With r²SCAN, we obtain for a Th3Ge2(101) slab [P4/mbm] (3.6 Å film) a density of states within about 0.2 eV of the Fermi level of 1.239 states/eV per atom.

Calculations on a rock-salt HfN(001) slab [Fm-3m] (13.5 Å film) with r²SCAN yield a density of states within about 0.2 eV of the Fermi level of 0.257 states/eV per atom.

With vdW-DF-cx, we obtain for a Ni2B(101) slab [I4/mcm] (4.8 Å film) a density of states within about 0.2 eV of the Fermi level of 0.515 states/eV per atom.

With PBE, we obtain for a Fe2CoCu(110) slab [Pmmm] (4.2 Å film) a density of states within about 0.2 eV of the Fermi level of 1.152 states/eV per atom, a spin polarisation near the Fermi level of -68.69 % and a largest spin moment on one atom of 2.731 μB.

With PBE, we obtain for an α-Bi(11-20) slab (11.5 Å film) (remark: doubtful) a density of states within about 0.2 eV of the Fermi level of 0.128 states/eV per atom.

With PBEsol, we obtain for the (11-20) surface of MoRu [P-6m2] (8.2 Å film) a density of states within about 0.2 eV of the Fermi level of 0.957 states/eV per atom.

With PBEsol, we obtain for the (10-10) surface of NbW2 [P-3m1] (7.8 Å film) a density of states within about 0.2 eV of the Fermi level of 0.886 states/eV per atom.

Calculations on the (001) surface of Ta2NbGe6 [C222] (20.4 Å film) with PBE yield a density of states within about 0.2 eV of the Fermi level of 0.571 states/eV per atom.